First-principles data

Fe2Co2Ni (Imm2) / PBE / mean nearest-neighbour (NN) distance of cobalt for a coordination number of 12 2.516 angstrom
Mo3FeCo2B3 (Amm2) / PBEsol / mean nearest-neighbour (NN) distance of cobalt for a coordination number of 12 2.416 angstrom
Co5Cu (Cm) / PBE / mean nearest-neighbour (NN) distance of cobalt for a coordination number of 12 2.495 angstrom